Calculated properties

Ga$_2$IrV$_3$Zr$_2$ in Imm2, No. 44
functional: HSE06 hybrid DFT
remark: doubtful: it includes the strain energy of another functional's geometry
energy of mixing ΔE$_{mix}$ (reference states: Zr$_5$IrGa$_2$ and V$_5$IrGa$_2$, both in space group I4/mmm): 13.44 meV per atom